Computed values

Task: estimate the GW (G0W0@r2SCAN) result for monoclinic Li₂BeH₄ (Pc, #7) (start: r²SCAN).
Answer: computed band gap 7.30 eV

Q: What does hybrid DFT (HSE06) give for Th3OsRhSb3 (P3m1)?
A: The computed least direct gap is 0.26 eV.

Q: What does hybrid DFT (HSE06) give for monoclinic ZrCl₃ (C2/m, #12)?
A: The computed least direct gap is 1.48 eV.

Task: estimate the DFT (r2SCAN) result for cubic KPt₂ (Fd-3m, #227).
Answer: share of sunlight that a flat surface absorbs 37 %, plasmonic quality −ε1/ε2 at 633 nm 0.23, reflectance at 633 nm 65 %, transmittance of daylight through a film 10 nm thick 19 %, contrast of the reflectance between polarisations at 633 nm 0 points and ratio of the second-greatest to the greatest of the three principal plasma energies 1